First-principles data

At the PBEsol level, orthorhombic Pb₂HfSnO₆ in Imm2, #44 (remark: without LO-TO splitting) shows an ω_max(Γ) of 796 cm-1.
At the HSE06 level, cubic MgRhPtAl in F-43m, #216 shows an average DOS within approximately ±0.2 eV of the Fermi level of 0.308 states/eV per atom and an average vF of 6.028 10⁵ m/s.
According to r²SCAN+rVV10, tetragonal ordered ZnIn₀.₅Ga₀.₅ in P4/mmm, #123 (remark: doubtful) has an average vF of 11.63 10⁵ m/s.
At the LAK level, Ge in P43212 (+1.5% biaxial strain in the (001) plane) shows an E_strain of 4.579 meV atom⁻¹ and an average in-plane stress (tensile positive) of 2.122 GPa.
According to HSE03, PdNiAuIn in Pmmm (-1% biaxial strain in the (001) plane) (remark: without LO-TO splitting) has an ω_max(Γ) of 200 cm-1.
At the rVV10 level, Sr2CdI6 in P-31m (at 1.5 GPa) shows a cell volume per atom of 39.3 Å3/atom.
In the lab, unstrained CdSnO3 (ilmenite, R-3) shows a band gap of 3.07 eV. According to DD-r²SCANH, ilmenite cadmium metastannate in R-3, #148 (under uniaxial strain of +0.75% in the [11-20] direction) has a calculated smallest direct gap of 3.788 eV.
According to vdW-DF3-opt1, rhombohedral KAlSbH in R3m, #160 has an electron effective mass of 0.37 m0.